DFT results

HSE06 gives H substituting for O in triclinic ordered Hf0.5Zr0.5O2 (P-1) (an ordered alloy, on the 2i site with 1 Hf + 2 Zr + 1 O neighbours at a mean 2.20 Å) a closest hydrogen–zirconium distance, charge state +1 of 2.13 angstrom, a hydrogen displacement from the lattice site in the +1 charge state of 0.05 angstrom, a closest hydrogen–zirconium distance, charge state 0 of 2.10 angstrom, a hydrogen displacement from the lattice site in the 0 charge state of 0.11 angstrom, a closest hydrogen–hafnium distance, charge state -1 of 2.01 angstrom and a hydrogen displacement from the lattice site in the -1 charge state of 0.56 angstrom.